DFT results

When an O atom (bonded to 1 Ga and 2 Zn; to 1 In, 1 Ga and 2 Zn without the defect; 2.52 Å from the defect) at an O vacancy (charge +2; the missing O was bonded to 1 Ga and 2 Zn; nearest metals Zn at 2.2 Å, Zn at 2.4 Å, Ga at 2.5 Å, Ga at 2.7 Å and Ga at 2.7 Å) in amorphous phase of InGaZnO4 (270 K/ps quench) is calculated with LAK on r2SCAN geometries (remark: such values missed their lab check; a learned potential made the glass; includes a lasting rearrangement of the glass; the sign means little, as η is near 1), the nuclear quadrupole coupling constant C_Q of ¹⁷O is -4.01 MHz.